1. (201)-oriented CaPt3As surface [P4/nmm, tetragonal]: the study of adsorption in HSE06+D4 (starting from r2SCAN's structures) ΔE_H* (HSE06+D4) -0.79 eV, ΔE_S* (HSE06+D4) -2.26 eV, HSE06-D4 adsorption energy of H relative to that of S 1.48 eV
2. MgV4O9 [P4/n, tetragonal]: r2SCAN+U highest magnetic moment on any atom 0.71 μ_B, magnetic polarization J 0.00 T, FM stabilisation energy against the most favourable competing order -3 meV per magnetic atom
3. disodium tetratellurite [P-1, triclinic]: G0W0 from r2SCAN calculated G₀W₀ gap 4.80 eV
4. Ga28Al3SbO48 [P1, triclinic]: r2SCANh formation energy per atom -2.17 eV/atom
5. (0001)-oriented β-zirconium nitride bromide surface: r2SCAN+rVV10 χ (semilocal DFT) 4.68 eV, ionisation potential from a semi-local functional 6.39 eV
6. (110)-oriented Ba2Sc2O5 surface [Ima2, orthorhombic]: r2SCAN+rVV10 (remark: may be polar) γ_surf 1.74 J/m^2
7. La6CoPb2 [Fm-3m], (110) surface, no spin: r2SCAN γ_surf 0.73 J/m^2
8. Bi2OS2 [P4/nmm, tetragonal], K interstitial defect: the study of a defect (r2SCAN+rVV10, against HSE06's band edges) ΔHf of the defect at EF = E_VBM + Eg/2 in its most favorable growth limit 3.18 eV, formation energy of the interstitial with the Fermi level at midgap, referenced to the pure element 0.92 eV